the reaction chd* → cyclo[CH2CHCHCHCHCH]* + H* on Mo(110) precovered with 2.3 (EtCp) per nm² (1.75 nm² cell, chd: 1,3-cyclohexadiene) was studied in optB88-vdW//rev-vdW-DF2 (remark: the same calculation in rev-vdW-DF2 missed its lab check on clean surfaces' barriers; the clean surface's cell may differ in width), where its ΔEa,app (covered − clean), with gas-phase reference states equals 1.45 eV. the uptake of one C4H6O5 molecule by [Zr(OH)4(H2O)2](aq) to produce [Zr(C4H4O5)(OH)2(H2O)2](aq) with loss of 2 H2O (ligand, in any protonation state: L-malate) was studied in DLPNO-CCSD(T)/CBS//B3LYP-D4 plus ωB97M-V/SMD solvation with no outer waters (remark: not checked against measurements, and ωB97M-V/SMD's mean absolute error on binding constants is 9.3 log units), where its decimal logarithm of the equilibrium constant K at 25 °C equals 10.6. Within ωB97M-V/C-PCM//B3LYP-D4, the aqueous cleavage of the Si-N bond of SiF3-N(CH3)SiH3 (a cluster model of SiCN) by HF with H3O⁺ (3 further explicit waters, etchant at 1 mol/L, its parts already together, associative path) (remark: this method missed its lab check; rough, as its top isn't a saddle; ωB97M-V's Si-N barriers are far below those from measured etch rates) is found to have a Δ‡G at 25 °C (greatest increase from the reactants or any preceding local minimum, counting those off the path) of 62.8 kJ mol⁻¹ and a log10 of the per-bond transition state theory rate in s⁻¹ at 25 °C with 1 M preformed etchant complex of 1.8. the reaction Al(CH3)3* → Al(CH3)2* + CH3* on Al-terminated θ-CuAl2(001) precovered with 3.8 (Cp) per nm² (1.83 nm² cell) was studied in harmonic transition-state theory on rev-vdW-DF2 (remark: this method missed its lab check on clean surfaces' barriers; the surface itself rearranges; an adsorbed state may be short-lived; the barrier may be far too high, as the path may not begin at the reactant's lowest pose; the layer rearranges into a higher form than its reference, and a lower one may exist; the search may have missed a lower arrangement of the layer), where its log10 of the reverse rate constant in s⁻¹ at 300 °C, per site at unit coverages equals 8.5. ABC-type thermal ALD of Rh on Rh(111) (A = [RhCl(CO)2]2, B = NH3, C = H2) (doses: 10 Pa for 2 s then 100 Pa for 10 s then 100 Pa for 10 s, with 5 s purges) was studied in a mean-field microkinetic model on RPBE//rev-vdW-DF2 (worse than guessing on published processes) (remark: this model missed its lab check; the model has no sink for the precursor's carbon, so any that stays limits growth; unlimited, CVD-like growth from an endless supply of gas), where its net Rh GPC at 200 °C equals 14 atoms/nm² and its net Rh GPC at 300 °C equals 540 atoms/nm². The reaction Si-C + CH3OH → Si-OCH3 + H-C of one molecule with one Si-C bond in a-SiOC (9 at.% C, H-free, Si42C10O64 supercell) (mean over 3 typical bonds) was studied in rev-vdW-DF2 on r2SCAN+rVV10 geometries (remark: the same calculation in r2SCAN+rVV10 missed its lab check on reaction energies; the glass is a bond-switching model), where its net reaction energy E_rxn (reference: molecule in vacuum and empty glass matrix, negative values favorable) equals 0.90 eV. Within RPBE//rev-vdW-DF2, the decomposition of AlH(CH3)2* to AlH(CH3)* + CH3* on Cl-covered Al/Co-terminated CoAl(110) at 6.6 Cl/nm² (0.91 nm² cell) (remark: the barrier may be too high, as the path starts above the reactants' lowest state; further bonds break past the saddle) is found to have an activation energy from the adsorbed reactant of 0.59 eV and an apparent activation barrier, referenced to the gas-phase reactant of -0.31 eV. A random distribution of Ti on the Al sublattice of rhodium aluminide (space group Pm-3m, No. 221) (6.1 per 100 lattice sites, or 12% of the Al sites) was studied in LDA on PBEsol geometries, where its g(EF), electronic density of states per atom at the Fermi level equals 0.40 states/(eV atom). CH3OH* decomposition to CH3O* + H* over Ir(111) in the presence of coadsorbed ethylcyclopentadienyl (EtCp) at 1.9 nm⁻² (1.61 nm² cell) was studied in harmonic transition-state theory on optB88-vdW//rev-vdW-DF2 (remark: the same calculation in rev-vdW-DF2 missed its lab check on clean surfaces' barriers), where its log10 of the forward rate constant in s⁻¹ at 200 °C equals 5.9, its log10 of the forward rate constant in s⁻¹ at 300 °C equals 6.9, its log10 of the forward rate constant in s⁻¹ at 400 °C equals 7.5 and its log10 of the reverse rate constant in s⁻¹ at 300 °C, per site at unit coverages equals 9.1. A B atom (bonded to 3 H, and to Si and 2 Ti of the surface) of intact adsorbed BH3 on TiSi2(001) (Strukturbericht C54, clean surface) (coverage 0.64 per nm²) was studied in PBEsol ΔSCF on r2SCAN+rVV10 geometries (remark: not checked against measurements; the thin slab distorts; the surface is metastable, as it has a lower form; a bond of the surface opens), where its EB(B 1s) + Φ(adsorbate-free surface) − EB(B 1s of B bonded to 3 H in gas-phase BH3) equals -6.01 eV. Within HSE06 ΔSCF on r2SCAN+rVV10 geometries, a C atom (in C6H8Ir; bonded to H, 2 C and Ir; one of 4 alike) of the adsorbed product of the step O-H* + Ir(MeCp)(chd) → O-Ir(chd)* + MeCpH (chd = 1,3-cyclohexadiene) on low-cristobalite SiO2 (101) facet terminated by single silanols at 4.9/nm² (coverage 0.61 per nm²) (remark: its lab check passed, but had no case like this; the product may have lower forms) is found to have a C 1s binding energy (referenced to the vacuum level of the adsorbate-free surface, calibrated to one measured line) of 290.79 eV. the gas-phase ion-pair formation e⁻ + NbF5(NCMe) → NbF4(NCMe)⁺ + F⁻ + e⁻ (NCMe: acetonitrile) was studied in ωB97M-V//ωB97X-D3(BJ) (remark: not checked against measurements), where its thermodynamic threshold energy at 0 K equals 8.81 eV. Within HSE06 + one-dimensional multiphonon theory, B on Al's site next to a vacancy of N in wurtzite AlN (space group P63mc) (net spin 0 μB at charge +1 and 1 μB at charge 0) (remark: other routes probably dominate; such values missed their lab check badly, and real capture can be far faster) is found to have an electron-capture cross section of the +1 charge state at room temperature, direct multiphonon process of 2.7e-16 cm², an electron-capture cross section of the +1 charge state at 150 K, direct multiphonon process of 5.4e-16 cm², an electron-capture cross section of the +1 charge state at 450 K, direct multiphonon process of 1.9e-16 cm², an electron capture coefficient Cn at room temperature by direct multiphonon capture, initial charge state +1 of 5.8e-09 cm³/s and an apparent activation energy for thermally activated electron capture, from σn(T) near 300 K, capture at charge +1 of -0.02 eV. Within r²SCAN, a phosphorus atom occupying an oxygen lattice site in monoclinic gallium(III) oxide (on the O site with 3 Ga neighbours at a mean 1.91 Å, net spin 0 μB at charge +1 and 1 μB at charge 0, in a metastable form at charge +1) (remark: a lower electronic state was found; one charge is never the lowest (negative U); one vibration describes it poorly; from an extrapolated curve; such values missed their lab check) is found to have a Huang–Rhys factor for lattice relaxation after the charge-state change +1 → 0, evaluated in charge state 0 of 49. Within LAK on r2SCAN geometries, an O atom (bonded to 4 In; 3.96 Å from the defect) at an O vacancy (charge 0; the missing O was bonded to 3 In; nearest metals In at 1.6 Å, In at 2.0 Å, In at 2.4 Å, Zn at 3.1 Å and In at 3.5 Å) in amorphous In-Zn oxide (In:Zn = 2:1) (remark: such values missed their lab check; a learned potential made the glass) is found to have an oxygen-17 quadrupolar coupling C_Q of -2.33 MHz. the splitting of surface-bound SiCl2F2 into surface-bound SiCl2F and one fluorine adatom on the nickel/silicon-terminated (010) face of NiSi (b the shortest axis, c the longest) was studied in r2SCAN+rVV10//rev-vdW-DF2 (remark: not checked against measurements), where its reaction energy relative to isolated adsorbed species, without coadsorbate interactions equals -1.13 eV. gaseous AsCl2(NCO) (name: dichloro(isocyanato)arsine) was studied in G0W0@ωB97X-D3(BJ)//ωB97X-D3(BJ), where its binding energy of occupied level 7, counted from the highest, with levels of like energy grouped equals 13.7 eV, its binding energy of occupied level 8, counted from the highest, with levels of like energy grouped equals 14.7 eV, its binding energy of occupied level 9, counted from the highest, with levels of like energy grouped equals 16.6 eV, its binding energy of occupied level 10, counted from the highest, with levels of like energy grouped equals 16.8 eV and its binding energy of occupied level 11, counted from the highest, with levels of like energy grouped equals 18.2 eV. Within HSE06 on r2SCAN geometries, an O atom (bonded to 3 Ga; 3.35 Å from the defect) at interstitial H (charge -1; as a hydroxyl; nearest metals Ga at 2.6 Å, Ga at 2.7 Å, Ga at 2.8 Å, Ga at 2.9 Å and Ga at 3.0 Å) in a-InGaO (In:Ga = 1:5) (remark: such values missed their lab check; a learned potential made the glass; metals trap two of the electrons, and in HSE06 such forms are almost never as stable as charge +1; includes a lasting rearrangement of the glass) is found to have an oxygen-17 quadrupolar coupling C_Q of 3.71 MHz. An O atom (bonded to 2 In and 2 Zn; to 2 In and 1 Zn without the defect; 3.27 Å from the defect) at interstitial H (charge -1; as a hydroxyl; nearest metals Zn at 2.6 Å, Zn at 2.7 Å, In at 2.7 Å, Ga at 3.0 Å and Zn at 3.2 Å) in amorphous In-Ga-Zn-O (In:Ga:Zn = 2:1:2) was studied in r²SCAN (remark: not checked against measurements; a learned potential made the glass; it may ionize in a larger cell; metals trap two of the electrons, and in HSE06 such forms are almost never as stable as charge +1; includes a lasting rearrangement of the glass; without the cell's charged background, about 0.2 eV higher per unit of positive charge; with the core hole its sign may differ), where its O 1s binding energy shift in the initial-state approximation, relative to the O mean in the pristine film equals -0.03 eV and its initial-state oxygen 1s core-electron binding energy minus that of the same atom without the defect equals 0.21 eV. the reaction [ReO3(OH)(H2O)] + C4H6O6 ⇌ [ReO3(C4H5O6)(H2O)] + H2O in aqueous solution (ligand, in any protonation state: L-tartrate) was studied in ωB97M-V/C-PCM//B3LYP-D4 with no outer waters (remark: not checked against measurements, and ωB97M-V/SMD's mean absolute error on binding constants is 9.3 log units), where its decimal logarithm of the equilibrium constant K at 25 °C equals -1.4. A boron atom occupying a silicon lattice site neighboring an yttrium atom occupying a hafnium lattice site in zircon-type hafnium silicate (charge -1, spin 1/2, about Cs symmetry, nucleus: O with 1 B at 1.48 Å, 1 Hf at 2.20 Å and 1 Y at 2.44 Å, with the most spin) was studied in DD-PBE0 on HSE06 geometries, where its ¹⁷O isotropic hyperfine coupling constant equals -38.7 MHz, its electron–nuclear dipolar coupling constant T for ¹⁷O (A∥ = A_iso + 2T) equals -78.4 MHz and its N↑ − N↓ in the atom's Voronoi cell equals 0.480 electrons. Within r2SCAN+rVV10, CF4 adsorbed on single-layer WSe2 without a substrate (coverage 0.66 per nm², intact) is found to have a shortest non-bonded adsorbate F to surface Se distance of 3.50 Å and a largest change in d(C–F) from the free to the adsorbed molecule of -0.001 Å. an O vacancy with 2 H atoms added near the interface between SiO2 and the polar faces of GaN (2.5 Å into the amorphous SiO2 from interface 1, the Ga face, (0001), of GaN against SiO2) was studied in HSE06 (remark: one site in one model; the defect moves or rebonds away from this site; the passivant doesn't stay bonded at the defect; not checked against measurements), where its binding energy relative to 2 free H atoms (positive if bound), Fermi level at the VBM of GaN equals 8.45 eV. A hafnium atom occupying an aluminum lattice site neighboring a magnesium atom occupying an aluminum lattice site in sapphire (aluminum oxide) (charge -1, spin 1/2, about C3 symmetry, nucleus: Hf with 6 O at 2.05 to 2.14 Å, part of the defect and with the most spin) was studied in DD-PBE0 on HSE06 geometries, where its N↑ − N↓ in the atom's Voronoi cell equals 0.633 electrons.